DFT results

La2SnTe (C2/c) by r2SCAN+rVV10 -> stiffness matrix element C11 91.2 GPa, stiffness matrix element C12 53.7 GPa, stiffness matrix element C13 13.1 GPa, stiffness matrix element C22 89.9 GPa, stiffness matrix element C23 14.0 GPa, stiffness matrix element C33 127 GPa